First-principles data

Crystal, Symmetry, Method, Total (electronic + ionic) dielectric constant
La₂SeSO₆Cl₂, #6, DFT-r2SCAN, 8.7